DFT results

r2SCAN+D3(BJ)-ATM predicts that Ca2Zn2AsS2Cl (Imm2) (remark: doubtful) has a ⟨ε∞⟩ of 6.963 and a mean long-wavelength refractive index of 2.639.

DFT (PBEsol) gives Ta2GaC (R-3m) a lowest q = 0 optical phonon frequency ν_opt (minus sign if imaginary) of 111.1 cm⁻¹, an ab-plane electron-phonon resistivity at 300 K of 23.26 μΩ·cm, a phonon-limited resistivity along the c axis at 300 K of 26.62 μΩ·cm, an electron-phonon coupling parameter of 0.599 and an average distance an electron travels between collisions at 300 K of 5.157 nm.

r2SCAN+D3(BJ)-ATM predicts that TaSbO5 (P4/n) has a direction-averaged hole mass mh (harmonic mean) of 2.634 mₑ and a largest normal-mode wavenumber at the simulation cell's Brillouin-zone center of 913.0 cm⁻¹.

hybrid DFT (HSE06) predicts that SrPb2SnTe4 (P4/mmm) has a calculated Eg (direct) of 1.213 eV, a direction-averaged hole mass mh (harmonic mean) of 0.171 mₑ, a Hill shear modulus of 23.75 GPa, a Young's modulus (Voigt–Reuss–Hill average) of 59.49 GPa, an elastic stiffness coefficient c11 of 73.41 GPa and an elastic stiffness coefficient c12 of 40.61 GPa.

DFT (r2SCAN) gives monoclinic silver carbonate (remark: without LO-TO splitting) a highest phonon wavenumber at q = 0 (without LO–TO splitting) of 1515 cm⁻¹.

SevenNet-0 (machine-learned potential) gives CsSrCO3F (P-6m2) (under biaxial strain of +0.75% in the (11-20) plane) a V/N of 18.4 Å³ per atom.

DFT (PBEsol) gives NaPS2 (C2/c) (in the unit cell of NaAsS2) (remark: without LO-TO splitting) a highest phonon wavenumber at q = 0 (without LO–TO splitting) of 459 cm⁻¹.

optB88-vdW gives AuRhS2 (R-3m) a direction-averaged hole mass mh (harmonic mean) of 0.973 mₑ.